{"formula": "ordered Si0.5Ge0.5", "sg": "Fmmm", "xc": "LMBJ", "calculated VBM–CBM gap [eV]": 0.6, "expt.": "Si0.5Ge0.5 (alloy, amorphous): optical gap = 1.45 eV (film, hydrogenated a-Si,Ge:H, about 50 at.% Ge, glow discharge, Tauc plot)"}
{"formula": "Ru2MnGa", "sg": "Fm-3m", "case": "keeping the Co2MnGa lattice", "xc": "rMS-RPBEl", "near-Fermi-level density of states (DOS, window half-width ≈ 0.2 eV) [states/eV per atom]": 0.214, "mean Fermi velocity ⟨v_F⟩ [10⁵ m/s]": 4.152, "spin polarization near the Fermi level [%]": 62.38, "maximum local spin moment [Bohr magnetons]": 2.245}
{"formula": "Mo2SnN", "sg": "P63/mmc", "xc": "HSE12s", "calculated VBM–CBM gap [eV]": 0.0}
{"formula": "B1 MgO", "xc": "r2SCAN", "low-frequency dielectric constant": 10, "expt.": "static permittivity = 9.65"}